- intermetallic Ba$_{4}$CaZn (No. 123): HISS calculated energy gap 0.00 eV
- intermetallic SrAg$_{3}$Ga$_{2}$(110) slab (No. 12), 12.4 Å film: r²SCAN+D4 (remark: doubtful: it includes the strain energy of another functional's geometry) surface energy γ 1.03 J/m²
- intermetallic Y$_{5}$InAl$_{4}$ (No. 123), neutral Al vacancy (site 1 of 2), 40-atom cell: GGA-PBEsol density of states within about 0.4 eV of the Fermi energy 0.507 states/eV per atom
- Ba2TeH2 (I4/mmm): GGA-PBEsol (remark: without LO-TO splitting) top zone-centre optical mode 793 cm⁻¹
- magnesium hafnium indium nitride (MgHf$_{4}$InN$_{2}$) (No. 187), (11$\bar{2}$0) slab, 8.0 Å film: MVS density of states within about 0.2 eV of the Fermi energy 0.502 states/eV per atom
- TaW3SSe7 (Pm), neutral Se interstitial, 24-atom cell, from the pure elements: rev-vdW-DF2 (remark: doubtful: it includes the strain energy of another functional's geometry) E$_{f}$ 3.13 eV
- barium molybdenum telluride (BaMo$_{6}$Te$_{8}$) (No. 148), neutral C at an interstitial site, 30-atom cell, from the pure elements: r²SCAN E$_{f}$ 2.70 eV
- scandium indium gallium nitride (Sc$_{2}$In$_{3}$Ga$_{3}$N$_{8}$) (No. 156): vdW-DF3-opt2 calculated maximum gap around the Fermi energy 0.638 eV, calculated E$_{gap}$ (HOMO-LUMO) 0.638 eV
- intermetallic CaIrGa$_{3}$(100) slab (No. 107), 4.2 Å film: r²SCAN+SOC density of states within about 0.2 eV of the Fermi energy 0.596 states/eV per atom
- Ta$_{3}$NbC$_{2}$N$_{2}$ (No. 156), neutral N vacancy (next to 1 Nb and 3 Ta), 32-atom cell, from the pure elements: rSCAN (remark: doubtful: it includes the strain energy of another functional's geometry) E$_{f}$ 2.10 eV
- intermetallic Mg$_{2}$PdBi (No. 123), neutral Pd on the Bi site, 32-atom cell, from the pure elements: r²SCAN+SOC (remark: doubtful: it includes the strain energy of another functional's geometry) E$_{f}$ -1.34 eV
- cesium iridium oxide (Cs$_{4}$IrO$_{4}$) (No. 12), (010) slab, 6.7 Å film: GGA-PBEsol ionization potential 1.27 eV
- intermetallic MgCu$_{9}$Sn$_{2}$ (No. 166): r²SCAN density of states within about 0.4 eV of the Fermi energy 0.327 states/eV per atom
- zirconium silver sulfide (Zr$_{2}$AgS$_{4}$) (No. 227), Cl substituting for S, 1 in 32: r²SCAN density of states within about 0.4 eV of the Fermi energy 0.407 states/eV per atom
- scandium nickel tin germanide (Sc$_{4}$Ni$_{6}$Sn$_{3}$Ge) (No. 6): MACE-MPA-0 (machine-learned potential) shear sound speed (polycrystalline) 2.727 km/s, Debye temperature from elastic constants 356.1 K
- gallium aluminum arsenide (Ga$_{2}$AlAs$_{3}$) (No. 157), (10$\bar{1}$0) slab, 18.0 Å film: HSE calculated direct gap E$_{g}$,dir 1.842 eV
- intermetallic Mg$_{8}$Ni$_{5}$PdCu$_{2}$ (No. 10): GGA-PBEsol enthalpy of formation -0.15 eV/atom
- intermetallic ZrTa$_{2}$Nb$_{3}$ (No. 123): AM05 (remark: doubtful: it includes the strain energy of another functional's geometry) enthalpy of formation 0.05 eV/atom
- beryllium cadmium selenide (BeCdSe$_{2}$) (No. 26), (010) slab, 13.9 Å film: SCAN+rVV10 ionization potential 5.70 eV
- zinc chromium aluminum sulfide (ZnCrAlS$_{4}$) (No. 74), neutral S vacancy (next to 1 Al, 2 Cr and 1 Zn), 28-atom cell, from the pure elements: r²SCAN E$_{f}$ 3.92 eV
- intermetallic YbRhIn$_{5}$ (No. 123), La substituting for Yb, 1 in 4: HSE12s (remark: doubtful) density of states within about 0.4 eV of the Fermi energy 0.284 states/eV per atom
- InAl$_{5}$P$_{3}$As$_{3}$ (No. 156), neutral P vacancy (site 2 of 3), 36-atom cell: HSE density of states within about 0.4 eV of the Fermi energy 0.158 states/eV per atom
- intermetallic Au$_{2}$Cu$_{3}$InSn$_{6}$(10$\bar{1}$0) slab (No. 164), 7.4 Å film: HSE (remark: doubtful) density of states within about 0.2 eV of the Fermi energy 0.296 states/eV per atom
- Ca2AuN (No. 63), (110) face, t_film = 10.3 Å: HSE06+D3(BJ) EA 2.41 eV